{"compound": "ordered SnS0.375Se0.625", "space_group": "C2/m", "system": "lattice parameters set to Ge8S3Se5 values", "method": "r2SCAN meta-GGA", "mean distance to the nearest neighbour [Å]": 2.738, "mean distance from the Sn site to its 6 nearest neighbours [Å]": 2.767}
{"compound": "cubic perovskite CsHgF3", "space_group": "Pm-3m", "system": "+2.4% biaxial strain in the (001) plane, other dimensions held", "method": "DFT (PBEsol)", "mean distance to the nearest neighbour [Å]": 2.509, "shortest distance from Cs to its first shell of neighbours [Å]": 3.277, "longest distance from Cs to its first shell of neighbours [Å]": 3.316}
{"compound": "Mo1 Se1 Te3 W1", "space_group": "P3m1", "system": "-3% (0001) biaxial strain, out-of-plane dimension fixed", "method": "rev-vdW-DF2", "mean distance to the nearest neighbour [Å]": 2.656, "shortest distance from Se to its first shell of neighbours [Å]": 2.543, "longest distance from Se to its first shell of neighbours [Å]": 2.543}
{"compound": "Al4 Ni1 Ru1", "space_group": "R-3m", "system": "lattice parameters set to RuNiSi4 values", "method": "r2SCAN meta-GGA", "mean distance to the nearest neighbour [Å]": 2.351, "mean distance from the Al site to its 10 nearest neighbours [Å]": 2.606}